formula & space group & system & method & remark & result \\
\hline
gaseous Mo(NH2) & - & name: amidomolybdenum & binary-encounter-Bethe (BEB) theory on G0W0 levels//ωB97X-D3(BJ) & not checked against measurements; a structure keeps a stray imaginary mode & total ionization cross section at an incident electron energy of 50 eV 10.3 Å²; total ionization cross section at an incident electron energy of 70 eV 10.4 Å²; total ionization cross section at an incident electron energy of 100 eV 9.88 Å²; total ionization cross section at an incident electron energy of 200 eV 7.67 Å²; total ionization cross section at an incident electron energy of 500 eV 4.45 Å²; total ionization cross section at an incident electron energy of 1000 eV 2.69 Å² \\
a-In-Zn-O (cation ratio In:Zn = 1:2) & - & Zn atom (bonded to 4 O at 1.91 to 2.09 Å), defect-free, quenched sample 3 & r2SCAN with semicore states & such values missed their lab check; a learned potential made the glass & ⁶⁷Zn quadrupolar coupling constant C_Q 26.9 MHz \\
short-circuited Cr(001)/PbZr0.5Ti0.5O3(001)/Cr(001) capacitor with a tetragonal P4mm film & - & 16 cation planes thick, ending in (Zr,Ti)O2 below and PbO above, ordered alloy, bcc Cr strained to fit the film, abrupt single-domain model, polarized toward the top interface, planes counted from the interface that the polarization points away from & r2SCAN+rVV10 & not checked against measurements & mean Bader charge per cation in cation plane 1 2.33 e; mean Bader charge per cation in cation plane 2 1.40 e; mean Bader charge per cation in cation plane 3 2.45 e; mean Bader charge per cation in cation plane 4 1.40 e; mean Bader charge per cation in cation plane 5 2.46 e; mean Bader charge per cation in cation plane 6 1.40 e \\
baddeleyite-type hafnium oxide & - & Pd substituting for Hf, charge +2, spin 1, about C1 symmetry, nucleus: O with 3 Hf at 2.03 to 2.19 Å, 2.7 Å from the atom with the most spin & r2SCAN on HSE06 geometries & in a test radical the isotropic part was over 25% off the all-electron value & ¹⁷O Fermi contact term -8.32 MHz; anisotropic ¹⁷O hyperfine coupling constant b (A∥ = a + 2b) -7.36 MHz \\
As in place of one Ru atom 2.3 Å below the Ru(10-11) surface & - & - & rev-vdW-DF2 & this method missed its lab check on pure metals & substitution energy E_sub with AsH3 gas minus 3/2 H2 as the As reservoir and solid Ru as the Ru reservoir 0.24 eV; energy of segregation from the corresponding site 4.4 Å deep to this site (negative if favorable) 0.24 eV \\
Dy2O3 & Ia-3 & interstitial Au & HSE & a lower state may be missing; spin-orbit coupling matters here, and is left out; the carriers may be the host's own; less sure for a partly filled d or f shell; the host's gap may be too narrow; this method missed its lab check & (+1/+3) thermodynamic transition level above the valence band edge 1.16 eV; (+1/+3) thermodynamic transition level below the conduction band edge 4.30 eV; (-1/+1) thermodynamic transition level above the valence band edge 3.39 eV; (-1/+1) thermodynamic transition level below the conduction band edge 2.08 eV \\
BAs & F-43m & in uniaxial strain normal to (111), lateral lattice held & RPBE & - & true tensile stress at 15% strain 24.4 GPa; true tensile stress at 16.5% strain 23.8 GPa; true tensile stress at 18% strain 21.7 GPa \\
NiCl2 + N2O → NiOCl2 + N2 (O transfer, gas phase) & - & - & PW6B95-D3(BJ)//ωB97X-D3(BJ) & the same calculation in ωB97M-V missed its lab check on activation energies; a far lower saddle may exist & activation enthalpy at 298 K (from separated reactants, quintet path) 268.8 kJ/mol \\
3C-silicon carbide & No. 216 & Si self-interstitial, net spin 1 μB at charge +1 and 0 μB at charge 0 & HSE & one charge is never the lowest (negative U) & ΔQ (+1/0) 0.68 amu^½ Å; largest single-atom relaxation between charge states +1 and 0 0.05 angstrom \\
a C dangling bond (backed by three Si, a C adatom over a second-layer C) near the interface of SiO2 on the polar faces of 4H-SiC & - & 0.5 Å into the amorphous SiO2 from interface 1, the Si face, (0001), of 4H-SiC against SiO2, total charge 0, reaction: among the atoms of C• + H2O, a step that breaks Si-C and O-H and forms C-H & HSE & one path at one site in one model; a more direct path may be much lower; not checked against measurements & transition-state energy relative to the isolated neutral dangling bond and gas-phase H2O 0.16 eV \\
Sb_i in a-Si:H ([H] = 10 at.%) & - & charge -1, Fermi level at mid-gap, mean over cells' lowest sites & r²SCAN & not checked against measurements; a learned potential made the glass; the glass settled further in some cells & incorporation energy with respect to bulk Sb -0.03 eV; incorporation energy relative to an isolated Sb atom -2.57 eV \\
a-InGaZnO4 obtained at a quenching rate of 270 K ps⁻¹ & - & In atom (bonded to 6 O; 3.85 Å from the defect) at an O vacancy with one H 3.5 Å away (charge -1; as H on metal; the missing O was bonded to 1 In and 3 Zn; the metals nearest to the vacant site are In at 1.6 Å, In at 1.8 Å, Zn at 2.0 Å, Zn at 3.6 Å and In at 3.9 Å) & r²SCAN & not checked against measurements; a learned potential made the glass; metals trap two of the electrons, and in HSE06 such forms are almost never as stable as charge +1; includes a lasting rearrangement of the glass; without the cell's charged background, about 0.2 eV higher per unit of positive charge; with the core hole its sign may differ & initial-state ΔBE(In 1s) vs. the In mean in the defect-free film -0.19 eV; In 1s binding energy shift in the initial-state approximation, relative to the same atom without the defect 0.04 eV \\
MoF5 adsorbed on Mo(110) precovered with 10.7 CO per nm² & - & 1.12 nm² cell & rev-vdW-DF2 & this method missed its lab check on clean surfaces & adsorption energy E_ads (negative = bound) -1.37 eV \\
TaN(001)/a-HfO2/TaN(001) stack with 4.8 extra O atoms per nm² & - & Al on Ta's site (in the electrode's outer plane; nearest its centre are Al at 0.0 Å, O at 1.8 Å and N at 1.9 Å) in a stack & PBEsol on r2SCAN geometries & atoms' shifts narrowly missed their lab check; one small model of the interface; the stack has a lower, rebuilt form & defect-induced Ta 4f BE shift without final-state effects (mean of 2 atoms 3.0 Å from the defect center) 0.07 eV; defect-induced initial-state Ta 4f binding-energy shift for one atom 3.1 Å from the defect center (lower-valued of 2 site types at that distance) -0.05 eV; defect-induced initial-state Ta 4f binding-energy shift for one atom 3.1 Å from the defect center (higher-valued of 2 site types at that distance) 0.04 eV; initial-state shift in the 4f binding energy of one hafnium atom caused by the defect centered 3.1 Å away -0.04 eV; initial-state shift in the 4f binding energy of one tantalum atom caused by the defect centered 3.2 Å away 0.01 eV; initial-state shift in the 4f binding energy of one tantalum atom caused by the defect centered 3.3 Å away -0.05 eV \\
bare alpha-quartz SiO2 (0001) with bridging-oxygen (siloxane) termination & - & reaction SiH(NMe2)3 → SiH(NMe2)2* + NMe2* (dissociative adsorption), 1.44 nm² cell & r2SCAN+rVV10 & one edge is a state of the slab's back & computed initial band gap Eg of the thin slab with its surface states 6.52 eV; computed thin-slab band gap with surface states for the activated complex 3.43 eV \\
N-terminated ε-TaN(10-11) with one Ta atom 0.6 Å below the surface replaced by Rh & - & - & BEEF-vdW on rescaled rev-vdW-DF2 geometries & the same calculation in rev-vdW-DF2 missed its lab check on pure metals & Rh_Ta defect formation energy with chemical potentials from solid Rh and solid Ta 1.38 eV \\
free-standing ZrO2 slab (parent phase: monoclinic P21/c, orientation: (001), cation layers: 6) & - & 2×1 cell, bare, doped with 2 Sm for Zr and 1 O vacancy per 54 Å² cell, dopants in the second cation layer & r2SCAN+rVV10 & not checked against measurements; includes a lasting rearrangement of the host; the k-mesh can miss a band edge; 4f levels left out & ionization energy of the surface near the dopants 7.59 eV; E_vac − E_VBM at the far surface 8.12 eV; electron affinity (E_vac − EC), near-dopant face 3.39 eV; electron affinity of the far surface 3.91 eV; computed bandgap (counting any surface states) 4.20 eV \\
wurtzite AlN & P63mc & Sc on Al's site next to a vacancy of Al, net spin 2 μB at charge -1 and 1 μB at charge -2 & r2SCAN + one-dimensional multiphonon theory with HSE06 coupling & from an extrapolated curve; other routes probably dominate; such values missed their lab check badly, and real capture can be far faster & σp (direct multiphonon, 300 K, q = -2) 3.1e-20 cm² \\
capacitor at V = 0 (film: wurtzite Zn0.67Mg0.33O (0001), both electrodes: RhAl (001) with Rh termination) & - & 8 cation planes thick, ordered alloy with zigzag chains of the rarer cation, CsCl-type RhAl strained to fit the film, abrupt single-domain model & r2SCAN+rVV10 & not checked against measurements; the electrode is strained by up to 5.8% & ratio of the out-of-plane polarization in the middle of the film to that of the bulk 101 % \\
Mg_3/WC(0001)-W (clean surface, W-terminated) & - & lowest heaped or upright form & r2SCAN+rVV10 & the program warned about an electronic state; the heaped form may be barely stable, or a saddle & minimum Mg-Mg interatomic distance in the cluster 2.95 angstrom; d_min to surface W 2.93 angstrom; net Bader charge of the cluster 1.09 e; net spin magnetization of the cluster by Hirshfeld partitioning 0.5 μB; adhesion energy relative to the free cluster frozen in its supported geometry (positive = bound) 2.82 eV \\
amorphous As2Se3 & - & reaction As-Se + HF → As-F + H-Se of one molecule with one As-Se bond, at one 2.43 Å bond picked for a low product, with the attacked As bonded to 3 Se, and the leaving Se to 2 As at an angle of 88° to the bond & transition-state theory on r2SCAN+rVV10 & not checked against measurements; a learned potential made the glass; other bonds change too; may be several orders of magnitude too high; the highest of 3 saddles; no tunnelling or back reaction & decadic logarithm of the rate coefficient in s⁻¹ for a molecule in the site neighbouring the bond at 25 °C -10.9; log10 of the reaction rate per bond in s⁻¹ at 25 °C, in equilibrium with the gas at 1 bar -11.0 \\
a shorted capacitor of polar (Pca21) Hf0.5Zr0.5O2 (001) between Ti-ended TiN(111) electrodes & - & 8 cation planes thick, ordered alloy, rock-salt TiN strained to fit the film, single domain, polarization counted from cubic fluorite, with Al in place of all the outermost cations and 1/2 O removed for each outermost cation at its top interface, polarized away from the top interface & PBEsol with a finer k-mesh on r2SCAN+rVV10 geometries & the same calculation in HSE06 missed its lab check; the film became distorted at an interface & electron barrier Φe at the interface with negative bound polarization charge 1.37 eV; electron Schottky barrier height with polarization pointing toward the interface 0.28 eV; hole SBH at the interface on the tail side of the polarization vector 2.65 eV; EF − EV at the interface that the polarisation points towards 3.74 eV \\
amorphous indium gallium zinc oxide with an atomic ratio of In:Ga:Zn = 3:1:1 & - & Ga atom (bonded to 6 O at 1.92 to 2.33 Å), defect-free, quenched sample 8 & LAK on r2SCAN geometries & such values missed their lab check; a learned potential made the glass & ⁷¹Ga C_Q 17.0 MHz \\
clean Pt(111) & - & Si atom (in SiH2; bonded to 2 H, and to 2 Pt of the surface) of the adsorbed product of the step SiH2Cl* → SiH2* + Cl* (earlier: SiH2Cl2 dissociates at its bond to Cl), coverage 0.94 per nm² & r2SCAN ΔSCF on r2SCAN+rVV10 geometries & its lab check passed, but had no case like this; the program warned about the relaxation's electronic state; the product may have lower forms & Si 2p3/2 binding energy (referenced to the Fermi level, calibrated to one measured line) 99.32 eV \\